DFT results

crystal; space group; case; functional; remark; top optical phonon [cm⁻¹]
Hg4SeTe4Zn; Cm; -; r²SCAN; without LO-TO splitting; 198
Ni6ZnZr; P-6m2; -; SevenNet-l3i5 (machine-learned potential); without LO-TO splitting; 281
AlNi8; I4/mmm; -; MACE-MPA-0 (machine-learned potential); without LO-TO splitting; 301
C7H4NiO2S7; C2/c; at 1 GPa; rVV10; without LO-TO splitting; 3047
CrPbS2; P4/nmm; -; PET-OMat-S (machine-learned potential); without LO-TO splitting; 363
AsAuP; P213; -; PET-OMAD-S (machine-learned potential); without LO-TO splitting; 331
InPd2Sn; P4/mmm; -; r²SCAN; without LO-TO splitting; 171
Mo2Co3Al; P4/mmm; -; PET-OMat-S (machine-learned potential); without LO-TO splitting; 349
antiperovskite CuFe3N; -; -; LDA; without LO-TO splitting; 592
La2NiPdSb2; P-6m2; -; PBEsol; without LO-TO splitting; 213
Se2TaZr; P63/mmc; -; PBEsol; without LO-TO splitting; 292
Ga4GePb4S12; P-421c; under biaxial strain of +3.6% in the (001) plane; PET-OMAD-S (machine-learned potential); without LO-TO splitting; 377
Li2Pd5Sb; I4/mmm; -; PBEsol; without LO-TO splitting; 440
ClO4Sb2Y; P4/mmm; -; r²SCAN; without LO-TO splitting; 567
F3Kr; P21/c; pressure: 0.5 GPa; HSE06+D3(BJ); without LO-TO splitting; 613
HfZrB2; P4/mmm; on the lattice of HfZrC2; r²SCAN; without LO-TO splitting; 640
PbSi3C2Ge2; P-4m2; -; PET-MAD-S 1.6 (machine-learned potential); without LO-TO splitting; 824
IrSbU; F-43m; -; PBEsol; without LO-TO splitting; 151
La2Mn17; R-3m; -; PET-OMat-S (machine-learned potential); without LO-TO splitting; 312
In5NiPd8; Amm2; -; MACE-MPA-0 (machine-learned potential); without LO-TO splitting; 180
Cu2Ge2U; P4/nmm; -; PET-OMat-S (machine-learned potential); without LO-TO splitting; 268
C2In13; R-3m; -; PET-OMat-S (machine-learned potential); without LO-TO splitting; 574
AlFeGa; Pmmm; -; MACE-MPA-0 (machine-learned potential); without LO-TO splitting; 325
MgS16W4Zn3; C2; -; PET-MAD-S 1.6 (machine-learned potential); without LO-TO splitting; 479